[optB88-vdW] orthorhombic IrO8Ti2W in Cmm2, no. 35: near-Fermi-level density of states (DOS, window half-width ≈ 0.4 eV) = 0.228 states/eV per atom
[DFT (PBEsol)] tetragonal Hf3Si2 in P4/mbm, no. 127, In_Si center, 1 in 12: substitution energy = 2.29 eV
[r²SCAN+D3(BJ)] rhombohedral HISeZr in R3m, no. 160: m_e* = 0.84 m₀
[DFT (LDA)] monoclinic Co7CuNb3Ti in Cm, no. 8, V_Nb⁰ center (next to 9 Co, 3 Cu, 3 Nb and 1 Ti), 36-atom cell: near-Fermi-level density of states (DOS, window half-width ≈ 0.4 eV) = 1.338 states/eV per atom